When monoclinic Tb₄Ag₄Al₈H (P2, no. 3) (treated as non-magnetic) is calculated with r2SCAN, the crystal density is 6.70 g/cm^3 and the Fermi-level density of states is 0.302 per eV per atom.

We ran r2SCAN on triclinic Ga₄GeSi₃O₁₄ (P1, no. 1) (treated as non-magnetic) and found that its crystal density is 4.39 g/cm^3 and its cohesive energy is 5.51 eV/atom.

When monoclinic BiTeSe (P2₁/c, no. 14) is calculated with r2SCAN, the crystal density is 7.11 g/cm^3, the energy relative to competing phases is 105 meV per atom and the cohesive energy is 2.57 eV/atom.

We ran revTPSS on orthorhombic La₂Pt₃Si (Pmm2, no. 25) and found that its crystal density is 11.32 g/cm^3 and its Fermi-level density of states is 0.53 per eV per atom.

When LiAsSe2 (Cc) is calculated with r2SCAN, the crystal density is 4.37 g/cm^3, the energy relative to competing phases is -14 meV per atom and the cohesive energy is 3.01 eV/atom.

We ran r2SCAN on TbRu2Ge2 (I4/mmm) and found that its crystal density is 9.53 g/cm^3, its energy relative to competing phases is -90 meV per atom and its Fermi-level density of states is 0.44 per eV per atom.

We ran r2SCAN on Ca2CoRu3B4 (C2) and found that its crystal density is 5.82 g/cm^3, its energy relative to competing phases is 21 meV per atom, its cohesive energy is 5.64 eV/atom and its Fermi-level density of states is 0.50 per eV per atom.

We ran r2SCAN on tetragonal Ti₂CoNi (P4/mmm, no. 123) and found that its crystal density is 6.63 g/cm^3, its energy relative to competing phases is 40 meV per atom, its cohesive energy is 5.03 eV/atom and its Fermi-level density of states is 0.87 per eV per atom.

When triclinic CrV(P₂O₇)₂ (P1, no. 1) is calculated with r²SCAN+U+rVV10, the crystal density is 3.03 g/cm^3 and the energy relative to competing phases is 22 meV per atom.

When hexagonal Sc₃InN₂ (P6₃/mmc, no. 194) is calculated with r2SCAN, the crystal density is 5.08 g/cm^3, the energy relative to competing phases is 6 meV per atom, the cohesive energy is 5.65 eV/atom and the Fermi-level density of states is 0.34 per eV per atom.

We ran r2SCAN on GdMg2Au (Cmcm) and found that its crystal density is 7.25 g/cm^3, its energy relative to competing phases is 4 meV per atom, its cohesive energy is 3.24 eV/atom and its Fermi-level density of states is 0.58 per eV per atom.

When triclinic MnTe₈S₆O₂₉(SO₃) (P1, no. 1) is calculated with r2SCAN, the crystal density is 4.09 g/cm^3, the energy relative to competing phases is 136 meV per atom and the cohesive energy is 3.86 eV/atom.

We ran r2SCAN on CuGePSe (R3m) and found that its crystal density is 5.02 g/cm^3, its energy relative to competing phases is 23 meV per atom, its cohesive energy is 3.62 eV/atom and its Fermi-level density of states is 0.12 per eV per atom.

We ran r2SCAN on trigonal CaCd₂As₂ (P-3m1, no. 164) and found that its crystal density is 5.69 g/cm^3, its energy relative to competing phases is -86 meV per atom and its cohesive energy is 2.74 eV/atom. As measured, CaCd2As2 (P-3m1) has a density of 5.74 g/cm³ (CaAl2Si2 type, X-ray density, X-ray diffraction).

When hexagonal Pt₂TiSi (P6₃/mmc, no. 194) is calculated with r2SCAN, the crystal density is 12.54 g/cm^3, the energy relative to competing phases is 85 meV per atom, the cohesive energy is 6.09 eV/atom and the Fermi-level density of states is 0.70 per eV per atom.

We ran r2SCAN on orthorhombic BaPdGe₂ (Pmmn, no. 59) and found that its crystal density is 6.66 g/cm^3, its energy relative to competing phases is 17 meV per atom, its cohesive energy is 4.14 eV/atom and its Fermi-level density of states is 0.30 per eV per atom.